First-principles data

## HfZr2GeO8 (space group #65)
r2SCAN meta-GGA results
elastic Debye temperature: 599.9 K

## C4H4Br2HgN2 (space group #15)
HSE06+D3(BJ) results
elastic Debye temperature: 141.1 K